compound	symmetry	theory	remark	formation enthalpy [eV per atom]
BaFeRuO6	P312	WC	doubtful: it includes the strain energy of another functional's geometry	-1.6